Simulation summary

At the r²SCAN level, orthorhombic La$_4$In$_3$Si (#25) shows a number of electrons in occupied 5p states per In atom of 2.2, an E$_F$-referenced center of mass of the occupied In 5p partial DOS of -1.45 eV, a number of electrons in occupied 3p states per Si atom of 3.0 and an E$_F$-referenced center of mass of the occupied Si 3p partial DOS of -1.93 eV.
At the r²SCAN+rVV10 level, Bi2Te3 (C2/m) shows a number of electrons in occupied 6s states per Bi atom of 1.9, a centroid of the occupied Bi 6s PDOS (E$_{VBM}$ = 0) of -11.01 eV, a number of electrons in occupied 6p states per Bi atom of 2.7, a number of electrons in occupied 5s states per Te atom of 1.9, a centroid of the occupied Te 5s PDOS (E$_{VBM}$ = 0) of -10.82 eV and a number of electrons in occupied 5p states per Te atom of 4.3.
According to r²SCAN+rVV10, monoclinic FrTl$_2$IF$_2$ (#11) has a number of electrons in occupied 6s states per Tl atom of 1.8, a centroid of the occupied Tl 6s PDOS (E$_{VBM}$ = 0) of -3.19 eV, a number of electrons in occupied 6p states per Tl atom of 0.7, a centroid of the occupied Tl 6p PDOS (E$_{VBM}$ = 0) of -2.72 eV, a number of electrons in occupied 5p states per I atom of 5.4 and a centroid of the occupied I 5p PDOS (E$_{VBM}$ = 0) of -0.86 eV.
According to r²SCAN, hexagonal ScNiSn (#189) has a number of electrons in occupied 3d states per Sc atom of 1.9, an E$_F$-referenced center of mass of the occupied Sc 3d partial DOS of -2.17 eV, a number of electrons in occupied 3d states per Ni atom of 8.9, an E$_F$-referenced center of mass of the occupied Ni 3d partial DOS of -2.09 eV, a number of electrons in occupied 5s states per Sn atom of 1.4 and an E$_F$-referenced center of mass of the occupied Sn 5s partial DOS of -8.20 eV.
At the r²SCAN level, Pb2ScNbO6 (P21/c) shows a number of electrons in occupied 4d states per Nb atom of 2.5, a centroid of the occupied Nb 4d PDOS (E$_{VBM}$ = 0) of -4.06 eV, a number of electrons in occupied 2p states per O atom of 4.9 and a centroid of the occupied O 2p PDOS (E$_{VBM}$ = 0) of -2.50 eV.
According to r²SCAN, Hf2Co2Sn (Cmmm) has a number of electrons in occupied 5p states per Sn atom of 3.0 and an E$_F$-referenced center of mass of the occupied Sn 5p partial DOS of -3.16 eV.
According to r²SCAN, tetragonal La$_2$Ni$_4$AgSn$_3$ (#115) has a number of electrons in occupied 4d states per Ag atom of 9.8, an E$_F$-referenced center of mass of the occupied Ag 4d partial DOS of -5.02 eV, a number of electrons in occupied 5s states per Sn atom of 1.4, an E$_F$-referenced center of mass of the occupied Sn 5s partial DOS of -7.74 eV, a number of electrons in occupied 5p states per Sn atom of 3.0 and an E$_F$-referenced center of mass of the occupied Sn 5p partial DOS of -2.72 eV.
According to r²SCAN, CsRb2PdF5 (P4/mbm) has a number of electrons in occupied 2p states per F atom of 5.7 and a centroid of the occupied F 2p PDOS (E$_{VBM}$ = 0) of -2.73 eV.
According to r²SCAN+rVV10, orthorhombic Cs$_3$Ge$_2$I$_4$Cl$_3$ (#44) has a number of electrons in occupied 5p states per Cs atom of 6.0, a centroid of the occupied Cs 5p PDOS (E$_{VBM}$ = 0) of -8.33 eV, a number of electrons in occupied 4s states per Ge atom of 1.9, a centroid of the occupied Ge 4s PDOS (E$_{VBM}$ = 0) of -7.08 eV, a number of electrons in occupied 4p states per Ge atom of 1.7 and a number of electrons in occupied 5p states per I atom of 5.4.
At the r²SCAN level, rhombohedral Ba$_3$Ga(BO$_3$)$_3$ (#148) shows a number of electrons in occupied 5p states per Ba atom of 5.9, a centroid of the occupied Ba 5p PDOS (E$_{VBM}$ = 0) of -10.50 eV, a number of electrons in occupied 4s states per Ga atom of 0.5, a centroid of the occupied Ga 4s PDOS (E$_{VBM}$ = 0) of -6.48 eV, a number of electrons in occupied 4p states per Ga atom of 0.8 and a centroid of the occupied Ga 4p PDOS (E$_{VBM}$ = 0) of -4.57 eV.
At the r²SCAN level, trigonal SrPdNpO$_6$ (#163) shows a number of electrons in occupied 2p states per O atom of 4.7 and a centroid of the occupied O 2p PDOS (E$_{VBM}$ = 0) of -2.77 eV.
At the r²SCAN level, La4Rh8P9 (Cmcm) shows a number of electrons in occupied 3p states per P atom of 3.5 and an E$_F$-referenced center of mass of the occupied P 3p partial DOS of -4.47 eV.